Simulation summary

formula & symmetry & functional & ε(0) & experiment \\
\hline
potassium niobate & #148 & DFT-PBEsol & 12 & KNbO3 (Amm2): static permittivity = 1000 (single crystal, component paired with r42) \\
Br$_5$Fr$_2$NbSe & #107 & DFT-PBEsol & 8 & - \\